Computed values

Calculations on the etch step (*Ge)SiF3 + HF(g) → *GeH + SiF4(g) (HF breaking the last Si-Ge back bond) on Ge(111) with a monolayer of H (one on each outermost Ge atom) (1.25 nm² slab model) with r2SCAN+rVV10 yield a bond length d_Ge–H in the product for the bond formed in the reaction of 1.54 angstrom.
Calculations on the etch step (*Ge)(*Si)(*SiF)GeF + H(g) → (*Ge)(*SiF)GeHF + *Si• (H• breaking the Ge-Si back bond, from the Ge side) on F-terminated Si0.5Ge0.5(100)-(2×1) with one F per dimer atom (at a site with one Ge that starts bonded to F at 1.75, Si at 2.40, Si at 2.47 and Ge at 2.44 Å, whose 2.40 Å bond breaks, 1.22 nm² cell) with r2SCAN+rVV10 (remark: one random arrangement of the alloy) yield a bond length d_Ge–H in the product for the bond formed in the reaction of 1.54 angstrom.